Calculated properties

Compound & Symmetry & System & Theory & Remark & Result \\
\hline
Sr$_{2}$ZnNSb & P2$_{1}$/m, #11 & neutral Sr-on-Zn antisite (SrZn), 30-atom simulation cell & r2SCAN+D3(BJ) & - & calculated max. energy gap near E$_{F}$ 0.633 eV; calculated HOMO-LUMO gap 0.633 eV \\
BaSr2AlO4F & I4/mcm & Bi substituting for Sr, 1 in 8 & mBJ & - & total spin magnetic moment of the cell 1 μB; highest spin magnetic moment among all atomic sites 0.497 μB \\
CsKNa$_{2}$Te$_{2}$ (10$\bar{1}$0) & P$\bar{3}$m1, #164 & thickness t = 13.9 Å & sX-LDA & - & calculated minimum vertical band gap 1.533 eV \\
Nb$_{10}$C$_{7}$ & C2/m, #12 & - & PBEsol & - & calculated E$_{g}$ 0.00 eV \\
Ir$_{2}$Si & Pnma, #62 & Cu substituting for Si (CuSi), 25% Cu doping & AM05 & - & density of electronic states g(E) within roughly 0.4 eV on either side of the Fermi level 0.631 states/eV per atom \\
AgZnGaTe$_{3}$ (010) & Cm, #8 & thickness t = 6.5 Å & AM05 & - & electron affinity χ 3.71 eV \\
Ca$_{12}$SnSi$_{3}$O$_{4}$ & Pm, #6 & - & MACE-MPA-0 (machine-learned potential) & doubtful & enthalpy of formation -1.57 eV/atom \\
SrTa$_{2}$O$_{6}$ & P4/mmm, #123 & neutral native Sr interstitial (Sr$_{i}$), 36-atom simulation cell & r2SCAN & doubtful & total spin magnetic moment of the cell 0.224 μB; highest spin magnetic moment among all atomic sites 0.014 μB \\
Y$_{3}$AuZn$_{2}$Al$_{3}$ & P$\bar{6}$2m, #189 & - & PBEsol & - & average volume per atom 19.8 Å³ per atom \\
PbCdOCl$_{2}$ & P2$_{1}$/c, #14 & - & HSE06 & - & calculated max. energy gap near E$_{F}$ 4.448 eV; calculated HOMO-LUMO gap 4.448 eV \\
La$_{4}$Cu$_{4}$O$_{4}$SSe$_{3}$ & P4mm, #99 & neutral missing Cu atom (VCu), 32-atom supercell, elemental reference states & LDA & doubtful: it includes the strain energy of another functional's geometry & formation energy 0.26 eV \\
Ta6RhNi & Pm-3 & - & r2SCAN & - & density 15.60 g/cc; mean nearest-neighbour distance 2.622 Å; lattice constant a 5.102 Å; avg. distance from Ta to its 14 NNs 2.965 Å \\
Pd$_{5}$Si & Cmcm, #63 & Pb substituting for Si (PbSi), site fraction 1/6 & PBEsol & - & density of electronic states g(E) within roughly 0.4 eV on either side of the Fermi level 0.757 states/eV per atom \\
B2 DyCd & - & - & rMS-RPBEl & doubtful: it includes the strain energy of another functional's geometry & enthalpy of formation -0.24 eV/atom \\
Ti$_{2}$NbMoC$_{4}$ (11$\bar{2}$0) & R$\bar{3}$m, #166 & thickness t = 6.1 Å & HISS & - & vacuum work function 4.02 eV \\
NaAgAl$_{2}$Se$_{4}$ & I$\bar{4}$, #82 & - & r2SCAN & - & conduction-band effective mass 0.20 m₀ \\
MoAl$_{12}$ & Im$\bar{3}$, #204 & Ti substituting for Al (TiAl), 8.33% Ti doping & PBEsol+DMFT & - & long-time d-shell moment in the paramagnet (maximum over sites) 0.252 μB; largest instantaneous d-shell magnetic moment 1.705 μB \\
ScHfRhZn (110) & P4mm, #99 & thickness t = 9.1 Å & LDA & - & density of electronic states g(E) within roughly 0.2 eV on either side of the Fermi level 0.650 states/eV per atom \\
Pb$_{2}$ZrTiO$_{6}$ & R3m, #160 & Au substituting for Pb (AuPb) (site 2 of 2), site fraction 1/8 & WC & - & total spin magnetic moment of the cell 1 μB; highest spin magnetic moment among all atomic sites 0.433 μB \\
ordered AlSb$_{0.375}$P$_{0.625}$ & C2, #5 & - & PBEsol & - & average volume per atom 24.6 Å³ per atom \\
AgCu$_{2}$ (11$\bar{2}$0) & P$\bar{3}$m1, #164 & thickness t = 5.4 Å & PET-MAD-S 1.6 (machine-learned potential) & - & γ$_{surf}$ 1.37 J m-2 \\
CsCo$_{2}$S$_{2}$ & I4/mmm, #139 & - & PBEsol+DMFT & - & long-time d-shell moment in the paramagnet (maximum over sites) 1.368 μB; largest instantaneous d-shell magnetic moment 1.851 μB; quasiparticle mass enhancement factor m*/m$_{b}$ 3.100 \\
InAlB$_{4}$N$_{6}$ & P3m1, #156 & Zn substituting for Al (ZnAl), site fraction 1/4 & PBEsol & - & calculated max. energy gap near E$_{F}$ 0.497 eV; calculated HOMO-LUMO gap 0.000 eV \\
AgGe$_{2}$As$_{3}$ (010) & Cc, #9 & thickness t = 6.1 Å & vdW-DF-cx & doubtful: it includes the strain energy of another functional's geometry & γ$_{surf}$ 0.69 J m-2 \\